Computed values

According to BLYP, pyrochlore neodymium zirconium oxide (remark: without LO-TO splitting) has a top zone-centre optical mode of 713 cm-1.